Computed values

formula	symmetry	method	result
tetragonal Gd9Bi5O5	P4/n	r²SCAN	elastic stiffness constant C16 -20.5 GPa
trigonal RbAgPbCl6	P312	r2SCAN+rVV10	electron effective mass in the ab plane 2.2 mₑ; effective mass of electrons along the crystallographic c axis 1.4 mₑ
monoclinic K4Fe4(PO4)5	Cc	r2SCAN+U	E_f -2.34 eV/atom
Sr3Pd20Ge6	Fm-3m	r²SCAN	⟨V_Bader⟩(Sr) 16.5 Å³; ⟨V_Bader⟩(Pd) 18.4 Å³; ⟨V_Bader⟩(Ge) 12.5 Å³